Calculated properties

Calculations on Cd2LuSbO6 [No. 12] with r²SCAN yield a mean atomic volume of 13 Å³ per atom.
Calculations on Pd3In [Pm-3m] (+1.2% biaxial strain in the (110) plane) with SCAN+rVV10 yield a mean atomic volume of 16 Å³ per atom.